Relaxed structures from a DFT study of Y2O3 (Ia-3); bixbyite-type structure, in tension along [110]

They can include metastable forms, forms that only their symmetry keeps from distorting, and reference structures, such as a clean host or a free molecule. Many lattices were held, and may come from another functional.

The crystal (Y2O3), relaxed in r2SCAN with its tensile strain held at 1% and its other strains free:
{"group": "C2/c", "cell": {"a": 14.978, "b": 10.571, "c": 10.655, "beta": 134.66}, "sites": [["O", "8f", 0.1091, 0.1201, 0.9579], ["O", "8f", 0.1098, 0.38, 0.2618], ["O", "8f", 0.1198, 0.1515, 0.5101], ["O", "8f", 0.1204, 0.3472, 0.7299], ["O", "8f", 0.1513, 0.1097, 0.2712], ["O", "8f", 0.1514, 0.392, 0.0315], ["Y", "4c", 0.25, 0.25, 0], ["Y", "4d", 0.25, 0.25, 0.5], ["Y", "4e", 0, 0.0321, 0.25], ["Y", "4e", 0, 0.4668, 0.75], ["Y", "8f", 0.0325, 0.2507, 0.0331], ["Y", "8f", 0.2495, 0, 0.7168]]}

The crystal (Y2O3), relaxed in r2SCAN with its tensile strain held at 2.5% and its other strains free:
{"group": "C2/c", "cell": {"a": 14.937, "b": 10.505, "c": 10.721, "beta": 134.15}, "sites": [["O", "8f", 0.1089, 0.1201, 0.4586], ["O", "8f", 0.1107, 0.3802, 0.763], ["O", "8f", 0.1194, 0.1513, 0.0089], ["O", "8f", 0.121, 0.3454, 0.2309], ["O", "8f", 0.1505, 0.1104, 0.7703], ["O", "8f", 0.1508, 0.3939, 0.5312], ["Y", "4c", 0.25, 0.25, 0], ["Y", "4d", 0.25, 0.25, 0.5], ["Y", "4e", 0, 0.0315, 0.75], ["Y", "4e", 0, 0.4657, 0.25], ["Y", "8f", 0.0324, 0.2516, 0.5338], ["Y", "8f", 0.2487, 0.0001, 0.216]]}

The crystal (Y2O3), relaxed in r2SCAN with its tensile strain held at 5% and its other strains free:
{"group": "C2/c", "cell": {"a": 14.874, "b": 10.391, "c": 10.834, "beta": 133.34}, "sites": [["O", "8f", 0.1089, 0.1202, 0.9599], ["O", "8f", 0.112, 0.3804, 0.2647], ["O", "8f", 0.1189, 0.1512, 0.5075], ["O", "8f", 0.122, 0.3424, 0.7326], ["O", "8f", 0.1492, 0.111, 0.2687], ["O", "8f", 0.1496, 0.3969, 0.0304], ["Y", "4c", 0.25, 0.25, 0], ["Y", "4d", 0.25, 0.25, 0.5], ["Y", "4e", 0, 0.0303, 0.25], ["Y", "4e", 0, 0.464, 0.75], ["Y", "8f", 0.0323, 0.253, 0.0349], ["Y", "8f", 0.2477, 0.0002, 0.7149]]}

The crystal (Y2O3), relaxed in r2SCAN with its tensile strain held at 7.5% and its other strains free:
{"group": "C2/c", "cell": {"a": 14.816, "b": 10.273, "c": 10.95, "beta": 132.55}, "sites": [["O", "8f", 0.1088, 0.1203, 0.9612], ["O", "8f", 0.1132, 0.3805, 0.2661], ["O", "8f", 0.1187, 0.1515, 0.5064], ["O", "8f", 0.1234, 0.3397, 0.7347], ["O", "8f", 0.1478, 0.1111, 0.2672], ["O", "8f", 0.1481, 0.3998, 0.0293], ["Y", "4c", 0.25, 0.25, 0], ["Y", "4d", 0.25, 0.25, 0.5], ["Y", "4e", 0, 0.0289, 0.25], ["Y", "4e", 0, 0.4623, 0.75], ["Y", "8f", 0.032, 0.2543, 0.0356], ["Y", "8f", 0.2469, 0.0003, 0.714]]}

The crystal (Y2O3), relaxed in r2SCAN with its tensile strain held at 10% and its other strains free:
{"group": "C2/c", "cell": {"a": 14.763, "b": 10.158, "c": 11.069, "beta": 131.78}, "sites": [["O", "8f", 0.1088, 0.1204, 0.4626], ["O", "8f", 0.1142, 0.3803, 0.7672], ["O", "8f", 0.1186, 0.1517, 0.0058], ["O", "8f", 0.1249, 0.3371, 0.2373], ["O", "8f", 0.1463, 0.1109, 0.7655], ["O", "8f", 0.1464, 0.4029, 0.5279], ["Y", "4c", 0.25, 0.25, 0], ["Y", "4d", 0.25, 0.25, 0.5], ["Y", "4e", 0, 0.0267, 0.75], ["Y", "4e", 0, 0.461, 0.25], ["Y", "8f", 0.0319, 0.2554, 0.5366], ["Y", "8f", 0.2463, 0.0005, 0.2134]]}

The crystal (Y2O3), relaxed in r2SCAN with its tensile strain held at 12.5% and its other strains free:
{"group": "C2/c", "cell": {"a": 14.712, "b": 10.042, "c": 11.189, "beta": 131.02}, "sites": [["O", "8f", 0.1086, 0.1206, 0.4638], ["O", "8f", 0.1151, 0.3799, 0.7682], ["O", "8f", 0.1189, 0.1523, 0.006], ["O", "8f", 0.1269, 0.3347, 0.2406], ["O", "8f", 0.1445, 0.11, 0.7638], ["O", "8f", 0.1446, 0.406, 0.5265], ["Y", "4c", 0.25, 0.25, 0], ["Y", "4d", 0.25, 0.25, 0.5], ["Y", "4e", 0, 0.0238, 0.75], ["Y", "4e", 0, 0.4595, 0.25], ["Y", "8f", 0.0322, 0.2563, 0.5383], ["Y", "8f", 0.2458, 0.0008, 0.2129]]}

The crystal (Y2O3), relaxed in r2SCAN with its tensile strain held at 15% and its other strains free:
{"group": "C2/c", "cell": {"a": 14.666, "b": 9.926, "c": 11.31, "beta": 130.27}, "sites": [["O", "8f", 0.1085, 0.1207, 0.9651], ["O", "8f", 0.1159, 0.3794, 0.2693], ["O", "8f", 0.1196, 0.1532, 0.5072], ["O", "8f", 0.1294, 0.3325, 0.7451], ["O", "8f", 0.1424, 0.1086, 0.2618], ["O", "8f", 0.1425, 0.4088, 0.025], ["Y", "4c", 0.25, 0.25, 0], ["Y", "4d", 0.25, 0.25, 0.5], ["Y", "4e", 0, 0.0198, 0.25], ["Y", "4e", 0, 0.4579, 0.75], ["Y", "8f", 0.0326, 0.257, 0.0406], ["Y", "8f", 0.2456, 0.0011, 0.7126]]}

The crystal (Y2O3), relaxed in r2SCAN with its tensile strain held at 20% and its other strains free:
{"group": "C2/c", "cell": {"a": 14.502, "b": 9.788, "c": 11.479, "beta": 128.33}, "sites": [["O", "8f", 0.1073, 0.1197, 0.4671], ["O", "8f", 0.1177, 0.377, 0.7757], ["O", "8f", 0.1243, 0.1598, 0.0203], ["O", "8f", 0.1367, 0.1022, 0.7589], ["O", "8f", 0.1385, 0.4112, 0.5265], ["O", "8f", 0.1388, 0.333, 0.263], ["Y", "4c", 0.25, 0.25, 0], ["Y", "4d", 0.25, 0.25, 0.5], ["Y", "4e", 0, 0.0008, 0.25], ["Y", "4e", 0, 0.4528, 0.25], ["Y", "8f", 0.0392, 0.2547, 0.5572], ["Y", "8f", 0.2449, 0.0037, 0.211]]}

The crystal (Y2O3), relaxed in r2SCAN with its tensile strain held at 17.5% and its other strains free:
{"group": "C2/c", "cell": {"a": 14.594, "b": 9.845, "c": 11.402, "beta": 129.34}, "sites": [["O", "8f", 0.1078, 0.1203, 0.4659], ["O", "8f", 0.1167, 0.3782, 0.7721], ["O", "8f", 0.1218, 0.1559, 0.0129], ["O", "8f", 0.1341, 0.3323, 0.2538], ["O", "8f", 0.1395, 0.1058, 0.7597], ["O", "8f", 0.1405, 0.4106, 0.5255], ["Y", "4c", 0.25, 0.25, 0], ["Y", "4d", 0.25, 0.25, 0.5], ["Y", "4e", 0, 0.0105, 0.75], ["Y", "4e", 0, 0.4552, 0.25], ["Y", "8f", 0.0357, 0.256, 0.5484], ["Y", "8f", 0.2454, 0.0023, 0.2119]]}

The crystal (Y2O3), relaxed in PBEsol with its tensile strain held at 1% and its other strains free:
{"group": "C2/c", "cell": {"a": 14.882, "b": 10.502, "c": 10.587, "beta": 134.66}, "sites": [["O", "8f", 0.1092, 0.1203, 0.4582], ["O", "8f", 0.1099, 0.3799, 0.7617], ["O", "8f", 0.1199, 0.1513, 0.0101], ["O", "8f", 0.1206, 0.3473, 0.2301], ["O", "8f", 0.1511, 0.1098, 0.7711], ["O", "8f", 0.1511, 0.392, 0.5311], ["Y", "4c", 0.25, 0.25, 0], ["Y", "4d", 0.25, 0.25, 0.5], ["Y", "4e", 0, 0.0323, 0.75], ["Y", "4e", 0, 0.4666, 0.25], ["Y", "8f", 0.0327, 0.2507, 0.5333], ["Y", "8f", 0.2494, 0, 0.2166]]}

The crystal (Y2O3), relaxed in PBEsol with its tensile strain held at 2.5% and its other strains free:
{"group": "C2/c", "cell": {"a": 14.842, "b": 10.435, "c": 10.652, "beta": 134.16}, "sites": [["O", "8f", 0.1091, 0.1203, 0.959], ["O", "8f", 0.1108, 0.38, 0.2628], ["O", "8f", 0.1195, 0.151, 0.509], ["O", "8f", 0.1212, 0.3455, 0.7311], ["O", "8f", 0.1503, 0.1105, 0.2702], ["O", "8f", 0.1505, 0.3939, 0.0307], ["Y", "4c", 0.25, 0.25, 0], ["Y", "4d", 0.25, 0.25, 0.5], ["Y", "4e", 0, 0.0316, 0.25], ["Y", "4e", 0, 0.4655, 0.75], ["Y", "8f", 0.0326, 0.2516, 0.0341], ["Y", "8f", 0.2487, 0.0001, 0.7158]]}

The crystal (Y2O3), relaxed in PBEsol with its tensile strain held at 5% and its other strains free:
{"group": "C2/c", "cell": {"a": 14.775, "b": 10.322, "c": 10.763, "beta": 133.33}, "sites": [["O", "8f", 0.109, 0.1203, 0.9605], ["O", "8f", 0.1122, 0.3802, 0.2646], ["O", "8f", 0.1189, 0.1507, 0.5073], ["O", "8f", 0.1222, 0.3426, 0.7328], ["O", "8f", 0.1489, 0.1114, 0.2686], ["O", "8f", 0.1494, 0.397, 0.0299], ["Y", "4c", 0.25, 0.25, 0], ["Y", "4d", 0.25, 0.25, 0.5], ["Y", "4e", 0, 0.0303, 0.25], ["Y", "4e", 0, 0.4639, 0.75], ["Y", "8f", 0.0325, 0.2531, 0.0352], ["Y", "8f", 0.2477, 0.0001, 0.7146]]}

The crystal (Y2O3), relaxed in PBEsol with its tensile strain held at 7.5% and its other strains free:
{"group": "C2/c", "cell": {"a": 14.717, "b": 10.206, "c": 10.879, "beta": 132.54}, "sites": [["O", "8f", 0.1089, 0.1204, 0.9619], ["O", "8f", 0.1133, 0.3803, 0.266], ["O", "8f", 0.1186, 0.1506, 0.5062], ["O", "8f", 0.1235, 0.3397, 0.7348], ["O", "8f", 0.1477, 0.1117, 0.2672], ["O", "8f", 0.1479, 0.4, 0.0287], ["Y", "4c", 0.25, 0.25, 0], ["Y", "4d", 0.25, 0.25, 0.5], ["Y", "4e", 0, 0.0288, 0.25], ["Y", "4e", 0, 0.4623, 0.75], ["Y", "8f", 0.0323, 0.2544, 0.0363], ["Y", "8f", 0.2469, 0.0002, 0.7139]]}

The crystal (Y2O3), relaxed in PBEsol with its tensile strain held at 10% and its other strains free:
{"group": "C2/c", "cell": {"a": 14.659, "b": 10.09, "c": 10.995, "beta": 131.76}, "sites": [["O", "8f", 0.1088, 0.1206, 0.4632], ["O", "8f", 0.1143, 0.3801, 0.7672], ["O", "8f", 0.1184, 0.1508, 0.0054], ["O", "8f", 0.125, 0.337, 0.2374], ["O", "8f", 0.1463, 0.4031, 0.5274], ["O", "8f", 0.1463, 0.1116, 0.7659], ["Y", "4c", 0.25, 0.25, 0], ["Y", "4d", 0.25, 0.25, 0.5], ["Y", "4e", 0, 0.0267, 0.75], ["Y", "4e", 0, 0.4608, 0.25], ["Y", "8f", 0.0321, 0.2557, 0.5372], ["Y", "8f", 0.2462, 0.0004, 0.2132]]}

The crystal (Y2O3), relaxed in PBEsol with its tensile strain held at 12.5% and its other strains free:
{"group": "C2/c", "cell": {"a": 14.611, "b": 9.972, "c": 11.115, "beta": 131.0}, "sites": [["O", "8f", 0.1087, 0.1208, 0.9645], ["O", "8f", 0.1151, 0.3798, 0.2681], ["O", "8f", 0.1186, 0.1513, 0.5054], ["O", "8f", 0.1271, 0.3345, 0.7407], ["O", "8f", 0.1445, 0.4064, 0.026], ["O", "8f", 0.1447, 0.1109, 0.2643], ["Y", "4c", 0.25, 0.25, 0], ["Y", "4d", 0.25, 0.25, 0.5], ["Y", "4e", 0, 0.024, 0.25], ["Y", "4e", 0, 0.4592, 0.75], ["Y", "8f", 0.0323, 0.2566, 0.0386], ["Y", "8f", 0.2455, 0.0005, 0.7123]]}

The crystal (Y2O3), relaxed in PBEsol with its tensile strain held at 15% and its other strains free:
{"group": "C2/c", "cell": {"a": 14.563, "b": 9.858, "c": 11.229, "beta": 130.22}, "sites": [["O", "8f", 0.1084, 0.1205, 0.9658], ["O", "8f", 0.116, 0.3794, 0.2695], ["O", "8f", 0.1197, 0.1525, 0.5078], ["O", "8f", 0.1302, 0.3324, 0.7462], ["O", "8f", 0.1423, 0.409, 0.0246], ["O", "8f", 0.1424, 0.1093, 0.2625], ["Y", "4c", 0.25, 0.25, 0], ["Y", "4d", 0.25, 0.25, 0.5], ["Y", "4e", 0, 0.0187, 0.25], ["Y", "4e", 0, 0.4568, 0.75], ["Y", "8f", 0.0336, 0.2571, 0.0427], ["Y", "8f", 0.2452, 0.0008, 0.7118]]}

The crystal (Y2O3), relaxed in PBEsol with its tensile strain held at 20% and its other strains free:
{"group": "C2/c", "cell": {"a": 14.408, "b": 9.729, "c": 11.395, "beta": 128.27}, "sites": [["O", "8f", 0.1076, 0.119, 0.468], ["O", "8f", 0.1179, 0.3767, 0.7766], ["O", "8f", 0.1248, 0.1594, 0.022], ["O", "8f", 0.1367, 0.1029, 0.7598], ["O", "8f", 0.1389, 0.3333, 0.2634], ["O", "8f", 0.1391, 0.4102, 0.5274], ["Y", "4c", 0.25, 0.25, 0], ["Y", "4d", 0.25, 0.25, 0.5], ["Y", "4e", 0, 0.0015, 0.25], ["Y", "4e", 0, 0.4525, 0.25], ["Y", "8f", 0.0398, 0.2541, 0.5585], ["Y", "8f", 0.2453, 0.0039, 0.2115]]}

The crystal (Y2O3), relaxed in PBEsol with its tensile strain held at 18.75% and its other strains free:
{"group": "C2/c", "cell": {"a": 14.453, "b": 9.741, "c": 11.366, "beta": 128.84}, "sites": [["O", "8f", 0.1076, 0.1198, 0.4672], ["O", "8f", 0.1173, 0.3778, 0.7737], ["O", "8f", 0.1226, 0.1565, 0.0156], ["O", "8f", 0.1371, 0.332, 0.2589], ["O", "8f", 0.1384, 0.1053, 0.7601], ["O", "8f", 0.139, 0.4115, 0.5245], ["Y", "4c", 0.25, 0.25, 0], ["Y", "4d", 0.25, 0.25, 0.5], ["Y", "4e", 0, 0.0053, 0.75], ["Y", "4e", 0, 0.453, 0.25], ["Y", "8f", 0.0378, 0.2561, 0.5537], ["Y", "8f", 0.2446, 0.0024, 0.2104]]}

The crystal (Y2O3), relaxed in PBEsol with its tensile strain held at 17.5% and its other strains free:
{"group": "C2/c", "cell": {"a": 14.491, "b": 9.785, "c": 11.32, "beta": 129.29}, "sites": [["O", "8f", 0.1079, 0.1199, 0.9666], ["O", "8f", 0.1169, 0.3782, 0.2726], ["O", "8f", 0.1216, 0.155, 0.5129], ["O", "8f", 0.1346, 0.3325, 0.7544], ["O", "8f", 0.1397, 0.1068, 0.2607], ["O", "8f", 0.1406, 0.4102, 0.0253], ["Y", "4c", 0.25, 0.25, 0], ["Y", "4d", 0.25, 0.25, 0.5], ["Y", "4e", 0, 0.0102, 0.25], ["Y", "4e", 0, 0.4545, 0.75], ["Y", "8f", 0.0365, 0.2559, 0.05], ["Y", "8f", 0.245, 0.0022, 0.7113]]}

The crystal (Y2O3), relaxed in RPBE with its tensile strain held at 1% and its other strains free:
{"group": "C2/c", "cell": {"a": 15.161, "b": 10.703, "c": 10.786, "beta": 134.65}, "sites": [["O", "8f", 0.1091, 0.12, 0.9578], ["O", "8f", 0.1098, 0.3801, 0.2618], ["O", "8f", 0.1197, 0.1517, 0.5101], ["O", "8f", 0.1204, 0.3472, 0.7299], ["O", "8f", 0.1513, 0.1096, 0.2712], ["O", "8f", 0.1514, 0.3919, 0.0316], ["Y", "4c", 0.25, 0.25, 0], ["Y", "4d", 0.25, 0.25, 0.5], ["Y", "4e", 0, 0.0325, 0.25], ["Y", "4e", 0, 0.4664, 0.75], ["Y", "8f", 0.0329, 0.2506, 0.0334], ["Y", "8f", 0.2495, 0.0001, 0.7166]]}

The crystal (Y2O3), relaxed in RPBE with its tensile strain held at 2.5% and its other strains free:
{"group": "C2/c", "cell": {"a": 15.116, "b": 10.643, "c": 10.851, "beta": 134.15}, "sites": [["O", "8f", 0.109, 0.12, 0.4585], ["O", "8f", 0.1107, 0.3802, 0.763], ["O", "8f", 0.1194, 0.1517, 0.0091], ["O", "8f", 0.1209, 0.3457, 0.2309], ["O", "8f", 0.1505, 0.11, 0.7702], ["O", "8f", 0.1508, 0.3935, 0.5313], ["Y", "4c", 0.25, 0.25, 0], ["Y", "4d", 0.25, 0.25, 0.5], ["Y", "4e", 0, 0.0318, 0.75], ["Y", "4e", 0, 0.4655, 0.25], ["Y", "8f", 0.0328, 0.2513, 0.5341], ["Y", "8f", 0.2489, 0.0002, 0.2158]]}

The crystal (Y2O3), relaxed in RPBE with its tensile strain held at 5% and its other strains free:
{"group": "C2/c", "cell": {"a": 15.046, "b": 10.542, "c": 10.963, "beta": 133.32}, "sites": [["O", "8f", 0.109, 0.1199, 0.9597], ["O", "8f", 0.1121, 0.3804, 0.2648], ["O", "8f", 0.1191, 0.1519, 0.5078], ["O", "8f", 0.1218, 0.3433, 0.7327], ["O", "8f", 0.1492, 0.1105, 0.2686], ["O", "8f", 0.1496, 0.3959, 0.0307], ["Y", "4c", 0.25, 0.25, 0], ["Y", "4d", 0.25, 0.25, 0.5], ["Y", "4e", 0, 0.0307, 0.25], ["Y", "4e", 0, 0.4638, 0.75], ["Y", "8f", 0.0329, 0.2524, 0.0352], ["Y", "8f", 0.2482, 0.0004, 0.7148]]}

The crystal (Y2O3), relaxed in RPBE with its tensile strain held at 7.5% and its other strains free:
{"group": "C2/c", "cell": {"a": 14.978, "b": 10.443, "c": 11.077, "beta": 132.5}, "sites": [["O", "8f", 0.1088, 0.1199, 0.9609], ["O", "8f", 0.1133, 0.3804, 0.2664], ["O", "8f", 0.1188, 0.1523, 0.5069], ["O", "8f", 0.1232, 0.3412, 0.7351], ["O", "8f", 0.1478, 0.1104, 0.267], ["O", "8f", 0.1482, 0.3983, 0.0299], ["Y", "4c", 0.25, 0.25, 0], ["Y", "4d", 0.25, 0.25, 0.5], ["Y", "4e", 0, 0.0292, 0.25], ["Y", "4e", 0, 0.4624, 0.75], ["Y", "8f", 0.033, 0.2533, 0.0363], ["Y", "8f", 0.2476, 0.0006, 0.714]]}

The crystal (Y2O3), relaxed in RPBE with its tensile strain held at 10% and its other strains free:
{"group": "C2/c", "cell": {"a": 14.917, "b": 10.343, "c": 11.194, "beta": 131.71}, "sites": [["O", "8f", 0.1086, 0.12, 0.9618], ["O", "8f", 0.1143, 0.3799, 0.2678], ["O", "8f", 0.119, 0.153, 0.5069], ["O", "8f", 0.1252, 0.3394, 0.7386], ["O", "8f", 0.1462, 0.1095, 0.2652], ["O", "8f", 0.1464, 0.4007, 0.0287], ["Y", "4c", 0.25, 0.25, 0], ["Y", "4d", 0.25, 0.25, 0.5], ["Y", "4e", 0, 0.0269, 0.25], ["Y", "4e", 0, 0.4611, 0.75], ["Y", "8f", 0.0333, 0.2538, 0.0378], ["Y", "8f", 0.2473, 0.0009, 0.7136]]}

The crystal (Y2O3), relaxed in RPBE with its tensile strain held at 12.5% and its other strains free:
{"group": "C2/c", "cell": {"a": 14.861, "b": 10.252, "c": 11.307, "beta": 130.9}, "sites": [["O", "8f", 0.1081, 0.1199, 0.9624], ["O", "8f", 0.1153, 0.3792, 0.2696], ["O", "8f", 0.1197, 0.1543, 0.5081], ["O", "8f", 0.1281, 0.3383, 0.7437], ["O", "8f", 0.144, 0.1082, 0.2627], ["O", "8f", 0.1446, 0.4028, 0.0281], ["Y", "4c", 0.25, 0.25, 0], ["Y", "4d", 0.25, 0.25, 0.5], ["Y", "4e", 0, 0.0227, 0.25], ["Y", "4e", 0, 0.4593, 0.75], ["Y", "8f", 0.0344, 0.2537, 0.0412], ["Y", "8f", 0.2471, 0.0014, 0.713]]}

The crystal (Y2O3), relaxed in RPBE with its tensile strain held at 17.5% and its other strains free:
{"group": "C2/c", "cell": {"a": 14.688, "b": 10.197, "c": 11.478, "beta": 128.96}, "sites": [["O", "8f", 0.1053, 0.1193, 0.9609], ["O", "8f", 0.1177, 0.375, 0.2781], ["O", "8f", 0.1234, 0.1602, 0.5188], ["O", "8f", 0.1387, 0.3442, 0.7641], ["O", "8f", 0.1393, 0.102, 0.2596], ["O", "8f", 0.1427, 0.4015, 0.0343], ["Y", "4c", 0.25, 0.25, 0], ["Y", "4d", 0.25, 0.25, 0.5], ["Y", "4e", 0, 0.0056, 0.25], ["Y", "4e", 0, 0.456, 0.75], ["Y", "8f", 0.0426, 0.2483, 0.0598], ["Y", "8f", 0.2476, 0.0068, 0.7124]]}

The crystal (Y2O3), relaxed in RPBE with its tensile strain held at 16.25% and its other strains free:
{"group": "C2/c", "cell": {"a": 14.736, "b": 10.19, "c": 11.44, "beta": 129.48}, "sites": [["O", "8f", 0.1063, 0.1192, 0.9616], ["O", "8f", 0.1169, 0.3762, 0.2752], ["O", "8f", 0.1224, 0.1584, 0.5155], ["O", "8f", 0.1358, 0.3418, 0.7584], ["O", "8f", 0.1404, 0.1039, 0.2599], ["O", "8f", 0.1426, 0.4026, 0.0314], ["Y", "4c", 0.25, 0.25, 0], ["Y", "4d", 0.25, 0.25, 0.5], ["Y", "4e", 0, 0.0105, 0.25], ["Y", "4e", 0, 0.4564, 0.75], ["Y", "8f", 0.0402, 0.2502, 0.0545], ["Y", "8f", 0.2475, 0.0049, 0.7125]]}

The crystal (Y2O3), relaxed in RPBE with its tensile strain held at 15% and its other strains free:
{"group": "C2/c", "cell": {"a": 14.781, "b": 10.201, "c": 11.398, "beta": 129.97}, "sites": [["O", "8f", 0.1069, 0.1194, 0.9619], ["O", "8f", 0.1164, 0.3773, 0.2733], ["O", "8f", 0.1214, 0.1567, 0.5125], ["O", "8f", 0.1329, 0.3402, 0.753], ["O", "8f", 0.1415, 0.1058, 0.2606], ["O", "8f", 0.1433, 0.403, 0.0302], ["Y", "4c", 0.25, 0.25, 0], ["Y", "4d", 0.25, 0.25, 0.5], ["Y", "4e", 0, 0.0153, 0.25], ["Y", "4e", 0, 0.4572, 0.75], ["Y", "8f", 0.0381, 0.2515, 0.0497], ["Y", "8f", 0.2475, 0.0036, 0.7128]]}
